{"compound": "substitutional nitrogen impurity (N_O) in amorphous In-Ga-Zn-O of composition In:Ga:Zn = 3:2:1", "system": "O site originally coordinated by Ga (1.97 Å) and three In (2.12, 2.19, 2.22 Å), E_F at the CBM, referenced to ½N2 and ½O2", "method": "HSE06", "remark": "a learned potential made the glass; not checked against measurements, and a related check on crystals missed; a single hole may be bound too weakly; one site in one model", "defect formation energy E^f[X^q] for q = 0 [eV]": 4.72}
{"compound": "substitutional nitrogen impurity (N_O) in amorphous In-Ga-Zn-O of composition In:Ga:Zn = 1:1:4", "system": "site: O, original bonds: Zn 1.99/2.03/2.04/2.09 Å, Fermi level: CBM, reference states: ½N2 and ½O2", "method": "HSE06", "remark": "a learned potential made the glass; not checked against measurements, and a related check on crystals missed; a single hole may be bound too weakly; one site in one model", "defect formation energy E^f[X^q] for q = 0 [eV]": 4.66}
{"compound": "RhH(CO)2 adsorbed on Al/Rh-terminated RhAl(110)", "method": "RPBE//rev-vdW-DF2", "remark": "the same calculation in rev-vdW-DF2 missed its lab check", "formation energy (reference phases: Rh(s), CH4(g), H2O(g), H2(g)) [eV]": 2.76}
{"compound": "Co(PF3)3* on Si-terminated CoSi2(111)", "method": "r2SCAN+rVV10//rev-vdW-DF2", "remark": "the same calculation in rev-vdW-DF2 missed its lab check", "formation energy (reference phases: Co(s), HF(g), PH3(g), H2(g)) [eV]": -7.38}
{"compound": "O_i in a-In-Ga-Zn-O (In:Ga:Zn = 2:1:1)", "system": "mean over sites, Fermi level at the conduction band minimum, against ½O2", "method": "HISS", "remark": "a learned potential made the glass; not checked against measurements, and a related check on crystals missed", "defect formation energy E^f[X^q] for q = 0 [eV]": 0.85, "defect formation energy E^f[X^q] for q = -2 [eV]": -1.77}
{"compound": "Ru(tmm) adsorbed on Al-terminated RuAl(100) precovered with 1.9 tmm per nm²", "system": "1.07 nm² cell, tmm: trimethylenemethane", "method": "optB88-vdW//rev-vdW-DF2", "remark": "the same calculation in rev-vdW-DF2 missed its lab check on clean surfaces", "E_form (ref. Ru(s), CH4(g), H2(g)) [eV]": 3.77, "adsorption energy difference from the bare surface (positive if weaker) [eV]": -0.11}
{"compound": "an interstitial N2 molecule in amorphous InGaZnO4 (cooled at 3 K/ps)", "system": "at a site beside a void where it rests at charge 0 as an N2 molecule, with N bonded to no metal, and N bonded to no metal, Fermi level at the conduction band minimum, against N2 gas", "method": "HSE06", "remark": "a learned potential made the glass; not checked against measurements; without dispersion; one site in one model", "defect formation energy E^f[X^q] for q = 0 [eV]": 1.55}
{"compound": "F at an interstitial site in a-In2O3", "system": "site where it relaxes to a fluoride ion in the -1 charge state, d(F–In) = 2.29, 2.31, 2.35 Å, E_F = E_C, μ_F = ½E(F2)", "method": "HSE06 (relaxed in HSE06)", "remark": "a learned potential made the glass; not checked against measurements; one site in one model", "defect formation energy E^f[X^q] for q = -1 [eV]": -2.88}
{"compound": "interstitial hydrogen near the interface of a HfO2/SiO2 stack on Si0.5Ge0.5(001) strained to the Si lattice", "system": "6.7 Å into the Si0.5Ge0.5 from interface 1, the upper (001) face of Si0.5Ge0.5 against SiO2, bonded to 1 Ge + 1 Si at charge +1, bonded to 1 Si at charge -1, Fermi level at the VBM of Si0.5Ge0.5, against H2 molecules", "method": "r²SCAN", "remark": "one site in one model; not checked against measurements", "E^f (q = 0) [eV]": 1.67, "E^f (q = -1) [eV]": 1.54}
{"compound": "acac adsorbed on Ir(211)", "system": "acac: acetylacetonate", "method": "r2SCAN+rVV10//rev-vdW-DF2", "remark": "the same calculation in rev-vdW-DF2 missed its lab check", "energy of formation from CH4(g), H2O(g) and H2(g) [eV]": 3.51}
{"compound": "Ti(CH3NCH2)(N(CH3)2)2Cp adsorbed on N/Ti-terminated TiN(100)", "method": "optB88-vdW//rev-vdW-DF2", "remark": "the same calculation in rev-vdW-DF2 missed its lab check", "formation energy (reference phases: Ti(s), CH4(g), NH3(g), H2(g)) [eV]": 7.32}
{"compound": "substitutional chlorine impurity (Cl_O) in amorphous In-Ga-Zn-O of composition In:Ga:Zn = 1:3:2", "system": "E_F = E_CBM, chemical potentials from ½Cl2 and ½O2, O site with bonds of 1.85 Å to Ga, 2.06 and 2.12 Å to In and 2.47 Å to Zn before substitution", "method": "HSE06 (relaxed in HSE06)", "remark": "a learned potential made the glass; not checked against measurements; one site in one model", "defect formation energy E^f[X^q] for q = +1 [eV]": 2.75}
{"compound": "adsorbed CH3CH2CH2 on Al-terminated θ-CuAl2(001)", "method": "r2SCAN+rVV10//rev-vdW-DF2", "remark": "the same calculation in rev-vdW-DF2 missed its lab check", "formation energy referenced to gas-phase CH4 and H2 [eV]": 1.67}
{"compound": "Mo((CH3)3CN) adsorbed on Si-terminated hexagonal MoSi2(10-11)", "method": "r2SCAN+rVV10//rev-vdW-DF2", "remark": "the same calculation in rev-vdW-DF2 missed its lab check", "formation energy (reference phases: Mo(s), CH4(g), NH3(g), H2(g)) [eV]": 2.34}
{"compound": "Al(CH3)Cp adsorbed on Al/Co-terminated CoAl(110)", "method": "r2SCAN+rVV10//rev-vdW-DF2", "remark": "the same calculation in rev-vdW-DF2 missed its lab check; the slab's lower magnetic state isn't used", "E_form (ref. Al(s), CH4(g), H2(g)) [eV]": 3.94}
{"compound": "SiH2CH3/t-WSi2(112) (Si-terminated)", "method": "optB88-vdW//rev-vdW-DF2", "remark": "the same calculation in rev-vdW-DF2 missed its lab check; some starts fell apart, so it may be short-lived", "energy of formation from CH4(g), SiH4(g) and H2(g) [eV]": -0.70}
{"compound": "amorphous indium gallium oxide (In:Ga = 2:1 in atomic ratio) with interstitial fluorine", "system": "fluoride site in the -1 state, F–cation distances 2.19 Å (Ga), 2.25 Å (In), 2.32 Å (In), E_F at the CB edge, vs. ½F2", "method": "HISS", "remark": "a learned potential made the glass; not checked against measurements; one site in one model", "defect formation energy E^f[X^q] for q = -1 [eV]": -3.33}
{"compound": "Ti(N(CH3)2)3 adsorbed on Al-terminated Al3Ti(110)", "method": "RPBE//rev-vdW-DF2", "remark": "the same calculation in rev-vdW-DF2 missed its lab check", "formation energy (reference phases: Ti(s), CH4(g), NH3(g), H2(g)) [eV]": 5.26}
{"compound": "B2 adsorbed on Al/Ir-terminated IrAl(110)", "method": "RPBE//rev-vdW-DF2", "remark": "the same calculation in rev-vdW-DF2 missed its lab check", "formation energy referenced to gas-phase BH3 and H2 [eV]": -0.62}
{"compound": "CH on B/Rh(111) at an B precoverage of 23.8 atoms/nm²", "system": "A = 1.01 nm²", "method": "rev-vdW-DF2", "remark": "this method missed its lab check on clean surfaces; the surface itself rearranges; the layer rearranges into a lower form than its reference", "formation energy referenced to gas-phase CH4 and H2 [eV]": 0.39, "adsorption energy difference from the bare surface (positive if weaker) [eV]": -0.20}
{"compound": "substitutional fluorine impurity (F_O) in amorphous In-Ga-Zn-O of composition In:Ga:Zn = 2:1:3", "system": "on O site, pre-defect bond distances to Zn/In/In = 1.89/2.05/2.12 Å, E_C − E_F = 0, w.r.t. ½F2 and ½O2", "method": "HSE06 (relaxed in HSE06)", "remark": "a learned potential made the glass; not checked against measurements; one site in one model; includes a lasting rearrangement of the glass", "defect formation energy E^f[X^q] for q = -1 [eV]": 0.32}
{"compound": "Ru(0001) with adsorbed CH3CNHCH2", "method": "rev-vdW-DF2", "remark": "this method missed its lab check", "energy of formation from CH4(g), NH3(g) and H2(g) [eV]": 2.12}
{"compound": "Ni(111) with adsorbed CH2NHC", "method": "rev-vdW-DF2", "remark": "this method missed its lab check", "energy of formation from CH4(g), NH3(g) and H2(g) [eV]": 2.76}
{"compound": "N dopant at the O site of amorphous In-Ga-O with cation ratio In:Ga = 1:1", "system": "site-averaged, E_F at the CBM, relative to ½N2 and ½O2", "method": "DD-PBE0", "remark": "a learned potential made the glass; not checked against measurements, and a related check on crystals missed; a single hole may be bound too weakly", "defect formation energy E^f[X^q] for q = 0 [eV]": 4.69}